Simulation summary

- Mo3Ti (Fm-3m, No. 225), (110) surface plane, 11.0 Å thick layer: hybrid DFT (HSE06) (remark: doubtful: it includes the strain energy of another functional's geometry) surface energy 2.83 J/m²
- BaGa2Ge2 (Cmcm), (100) surface, 8.8 Å film: hybrid DFT (HSE06) (remark: doubtful: it includes the strain energy of another functional's geometry) surface energy 0.68 J/m²
- Cd2CuGaS4 (Cm, No. 8), (010) surface plane, 9.7 Å thick layer: SevenNet-0 (machine-learned potential) surface energy 0.25 J/m²
- BiKTe2 (R-3m, No. 166), (11-20) surface plane, 6.8 Å thick layer: TM (remark: doubtful: it includes the strain energy of another functional's geometry) surface energy 0.48 J/m²
- CrRh4Ti5 (P4/mmm, No. 123), (110) surface plane, 8.4 Å thick layer: DFT (PBEsol) surface energy 2.27 J/m²
- BCo2GeY (I4mm, No. 107), (100) surface plane, 7.4 Å thick layer: DFT (PBEsol) surface energy 2.24 J/m²
- Pb2SrTe3 (P-3m1, No. 164), (11-20) surface plane, 11.5 Å thick layer: DFT (PBEsol) surface energy 0.49 J/m²
- Al5CoCu4 (C2/m, No. 12), (100) surface plane, 15.0 Å thick layer: hybrid DFT (HSE06) (remark: doubtful: it includes the strain energy of another functional's geometry) surface energy 1.63 J/m²
- CaAg2GeSi (I4mm), (100) surface, 6.4 Å film: DFT (LDA) (remark: doubtful: it includes the strain energy of another functional's geometry) surface energy 1.19 J/m²
- IrSnY (Pnma, No. 62), (001) surface plane, 8.0 Å thick layer: SevenNet-l3i5 (machine-learned potential) surface energy 0.92 J/m²
- C4Mo2SiZr (P3m1, No. 156), (11-20) surface plane, 3.4 Å thick layer: DFT (r2SCAN) surface energy 1.96 J/m²
- Cl3I2In5 (C2/m, No. 12), (100) surface plane, 19.0 Å thick layer: DFT (r2SCAN) surface energy 0.00 J/m²